Computed values

| Compound | System | Theory | Electronic DOS in a window of about ±0.4 eV centered on the Fermi energy [states/eV per atom] |
|---|---|---|---|
| Cr3Si-type Mo3Si | palladium on the silicon site (Pd_Si), 12.5% Pd doping | PBEsol | 0.482 |